Computed values

Ti$_{2}$V$_{3}$C$_{4}$ (titanium vanadium carbide) in C2/m, (001) surface plane, 6.3 Å film
functional: PET-OMAD-S (machine-learned potential)
γ$_{surf}$: 2.2 J/m²

La$_{3}$YO$_{6}$ (lanthanum yttrium oxide) in P$\bar{6}$m2, neutral lanthanum monovacancy (site 2 of 3), 30-atom cell
functional: r2SCAN+D3(BJ)
net μ$_{spin}$ per cell: 2.902 μ_B
max. atomic spin moment m$_{s}$: 0.290 μ_B

intermetallic CrRh$_{2}$, film with its surfaces parallel to the (10$\bar{1}$0) planes, about 12 Å thick, with Pd for the outermost Rh
functional: DFT (PBEsol)
net magnetization: 0.2 Bohr magnetons per atom

TiV$_{2}$WN$_{2}$ (titanium vanadium tungsten nitride) in Imm2, (100) surface plane, 7.9 Å film
functional: DFT (PBEsol)
γ$_{surf}$: 2.3 J/m²

intermetallic Sc$_{5}$Co in C2/m, (100) surface plane, 20.3 Å film
functional: hybrid DFT (HSE06)
remark: doubtful: it includes the strain energy of another functional's geometry
γ$_{surf}$: 1.2 J/m²

InAl3SbAs3 in P1
functional: DFT (PBEsol)
E$_{f}$: -0.3 eV atom⁻¹

intermetallic PtNi$_{2}$Cu$_{3}$ in Cm, (010) surface plane, 5.2 Å film
functional: DFT (PBEsol)
mean nearest-neighbor separation: 2.397 Å
film thickness (nucleus to nucleus): 4.126 Å
closest atom–atom distance: 2.247 Å

Mg3La2Pd2 in C2/m, (100) surface, 9.6 Å film
functional: r2SCAN+SOC
vacuum work function: 2.9 eV

Ti2Rh3, (001) film, about 8 Å thick, with Ir for the outermost Rh
functional: hybrid DFT (HSE06)
electronic density of states near the Fermi level (within about 0.2 eV): 0.862 states/eV per atom

B20 nickel monosilicide, tin at the silicon position, 1 in 16
functional: hybrid DFT (HSE06)
electronic density of states near the Fermi level (within about 0.4 eV): 0.256 states/eV per atom

HfNbCN in P3m1, Mo substituting for Hf (next to 6 N), 12.5% Mo
functional: hybrid DFT (HSE06)
electronic density of states near the Fermi level (within about 0.4 eV): 0.264 states/eV per atom

CdPb$_{2}$SeTe$_{2}$ in P3m1, (11$\bar{2}$0) surface plane, 10.9 Å film
functional: MS1
remark: doubtful: it includes the strain energy of another functional's geometry
γ$_{surf}$: 0.2 J/m²

Mg$_{3}$WN$_{3}$ (magnesium tungsten nitride) in Cmcm
functional: DFT (r2SCAN)
remark: doubtful: the k-mesh, or the interpolation on it, may be too coarse
electronic density of states near the Fermi level (within about 0.4 eV): 0.036 states/eV per atom

SrCa$_{5}$S$_{6}$ (strontium calcium sulfide) in C2/m, (010) surface plane, 6.0 Å film
functional: hybrid DFT (HSE06)
computed lowest direct bandgap: 2.260 eV

CaClNSr in R3m
functional: SCAN+rVV10
computed lowest direct bandgap: 2.443 eV

Y$_{6}$CoI$_{10}$ (yttrium cobalt iodide) in P$\bar{1}$
functional: DFT (r2SCAN)
cell parameter a: 7.669 Å
b-axis length: 9.563 Å
c-axis lattice parameter: 9.637 Å

Ni in Fm-3m, Ga substituting for Ni, 1 in 27
functional: HISS
remark: doubtful: the cells may be in different spin or electronic states, so their differences needn't come from the stated change
electronic density of states near the Fermi level (within about 0.4 eV): 0.265 states/eV per atom
DOS spin polarization near E$_{F}$: -22.74 %
net μ$_{spin}$ per cell: 22.25 μ_B
max. atomic spin moment m$_{s}$: 1.105 μ_B

intermetallic Cr$_{3}$Co in Pm$\bar{3}$n, neutral cobalt antisite on the chromium site, 32-atom cell
functional: DFT (PBEsol)
electronic density of states near the Fermi level (within about 0.4 eV): 1.369 states/eV per atom
DOS spin polarization near E$_{F}$: -1.77 %
net μ$_{spin}$ per cell: 7.964 μ_B
max. atomic spin moment m$_{s}$: 0.640 μ_B

intermetallic Ca$_{2}$Rh$_{3}$Pt in R$\bar{3}$m
functional: SCAN
electronic density of states near the Fermi level (within about 0.4 eV): 0.777 states/eV per atom

Sr2MgBi2 in Cmc21
functional: hybrid DFT (HSE06)
computed lowest direct bandgap: 0.993 eV

Na$_{2}$HgSnSe$_{4}$ (sodium mercury tin selenide) in I$\bar{4}$, (100) surface plane, 13.5 Å film
functional: TM
IP: 5.6 eV

SnGe4Se3Te2 in I4mm
functional: r2SCANh
computed band gap E$_{g}$: 0.7 eV

UIrSi$_{3}$ (uranium iridium silicide) in I4mm, (100) surface plane, 4.1 Å film
functional: DFT-LDA
vacuum work function: 4.6 eV

intermetallic ZrRuAu$_{2}$ in P4/mmm, neutral zirconium antisite on the ruthenium site, 32-atom cell
functional: WC
remark: doubtful
electronic density of states near the Fermi level (within about 0.4 eV): 0.421 states/eV per atom